[HSEsol] Tl₃TeBr (space group C2/m), +3% equibiaxial strain in (100), other strain components zero: calculated lowest direct band-gap energy E_dir = 1.112 eV
[DD-RSH-CAM] RbGaPH (space group P3m1): calculated lowest direct band-gap energy E_dir = 2.828 eV
[DFT-PBEsol] hafnium tin sulfide Hf₂SnS₆ (space group P-3m1): calculated lowest direct band-gap energy E_dir = 1.714 eV
[DFT-HSE06] magnesium cadmium oxide Mg₂CdO₃ (space group Immm): calculated lowest direct band-gap energy E_dir = 4.156 eV
[DD-RSH-CAM] indium aluminum nitride InAl₃N₄ (space group Pm), -2% biaxial strain parallel to (010): calculated lowest direct band-gap energy E_dir = 4.210 eV
[DFT-HSE06] Cd₃Zn₂Se₂Te₃ (space group R3m), -1.5% biaxial strain parallel to (0001): calculated lowest direct band-gap energy E_dir = 1.155 eV, E_strained − E_unstrained = 3.804 meV/atom, ⟨σ∥⟩ (tension positive) = -1.366 GPa
[DFT-HSE06] PNO (space group I212121): calculated lowest direct band-gap energy E_dir = 7.256 eV
[DFT-HSE06] Sr2Ge (space group Fm-3m), -1.5% uniaxial strain along [111]: calculated lowest direct band-gap energy E_dir = 0.732 eV